amorphous Hf76Al24 oxide | r2SCAN+rVV10 (remark: a learned potential made the glass) | minimum thermal conductivity κ_min at 300 K from the Cahill model 0.96 W/mK | Cahill minimum lattice thermal conductivity κ_min at high temperature 1.1 W/mK | longitudinal sound speed cL 4.94 km s⁻¹ | transverse sound speed cT 2.63 km s⁻¹
melt-quenched amorphous Hf-Si-Al-O (cation ratio Hf:Si:Al = 59:30:11) | r2SCAN+rVV10 (remark: a learned potential made the glass) | minimum thermal conductivity κ_min at 300 K from the Cahill model 0.89 W/mK | Cahill minimum lattice thermal conductivity κ_min at high temperature 0.98 W/mK | longitudinal sound speed cL 4.61 km s⁻¹ | transverse sound speed cT 2.56 km s⁻¹